* zinc-blende boron nitride, substitutional Cr impurity at the B site, charge -2, spin 5/2, about Td symmetry, nucleus: B with 4 N at 1.55 to 1.57 Å, 3.61 Å from the atom with the most spin, mean of 6 alike: DD-PBE0 on HSE06 geometries ¹¹B isotropic HFCC -0.11 MHz, ¹¹B anisotropic hyperfine constant b (A∥ = a + 2b) 0.48 MHz, ¹¹B quadrupolar coupling constant CQ -0.25 MHz, site spin magnetisation (Voronoi-cell integration) 0.005 electrons